First-principles data

crystal; functional; minimum bond length from adsorbed-species titanium to surface silicon [Å]; shortest bond from adsorbate Ti to surface Ti [Å]; minimum bond length from adsorbed-species oxygen to surface titanium [Å]; C–C bond length in the adsorbate [Å]; length of the longest Ti-O bond within the adsorbed species [Å]; C–O bond distance in the adsorbate [Å]
Ti(CH3CH(CH3)O)2 adsorbed on Si/Ti-terminated C54-TiSi2(131) (axes a < b < c); rev-vdW-DF2; 2.52; 2.87; 2.02; 1.52; 1.99; 1.45